When InH2F (space group P4/mmm) is calculated with GGA-PBEsol, the electronic density of states near the Fermi level (within about 0.4 eV) is 0.066 states/eV per atom.
When a neutral vacancy on the Al sublattice in Al2 La1 O6 Y1 (space group No. 155) (40-atom cell, from the pure elements) is calculated with PET-OMat-S+D3(BJ) (machine-learned potential), the energy of formation is 12.03 eV.
When Se4 Ti3 (space group No. 176) is calculated with WC, the electronic density of states near the Fermi level (within about 0.4 eV) is 0.623 states/eV per atom.
When Ga1 In1 O3 (space group No. 155) is calculated with GGA-PBE, the lattice parameter a is 5.345 Å, the c lattice constant is 14.12 Å, the mass density is 6.631 g/cm^3, the average nearest-neighbor distance is 2.057 Å and the avg. distance from Ga to its 6 NNs is 2.055 Å.
When Pt1 Si2 Ti1 (space group No. 31) is calculated with PET-OMat-S (machine-learned potential), the volume per atom is 14.5 Å³/atom.
When the (0001) surface of SiGe (space group R-3m) (19.2 Å film, hydrogen-capped) is calculated with HSE06@PBE, the conduction band minimum below the vacuum level is 3.44 eV.
When the (11-20) facet of Cd1 Pb1 S1 Se1 (space group No. 160) (8.2 Å film) is calculated with HSE06@PBE, the valence band maximum below the vacuum level is 5.28 eV.
When substitutional Al on the Ge site in Ge1 Sb2 Te4 (space group No. 160) (1 in 4) is calculated with SevenNet-0 (machine-learned potential) (remark: doubtful: it includes the strain energy of another functional's geometry), the ΔE_sub is -0.36 eV.
We ran Tersoff (force field) on the (110) facet of zinc-blende GaAs (space group No. 216) (6.0 Å film) and found that its γ_surf is 0.92 J/m^2. Experiment gives it a surface energy of 0.87 J/m² ((110) face, fracture energy, fracture experiments).
We ran rVV10 on a film, in (100) orientation, of Ge1 Ni1 (about 8 Å thick) and found that its calculated energy band gap is 0.00 eV.
We ran r²SCAN on the (101) surface of L10 PdZn (space group P4/mmm) (13.3 Å film) and found that its work function is 4.65 eV.
When a 2D sheet of Bi2 Mn1 Te4 (space group No. 166) (1 layer) is calculated with vdW-DF-C09, the magnetic moment is 0.71 μB/atom.